Simulation summary

r2SCAN+U predicts that melilite-type K$_2$CoV$_2$O$_7$ (remark: without LO-TO splitting) has a highest Γ-point phonon frequency of 936 cm⁻¹.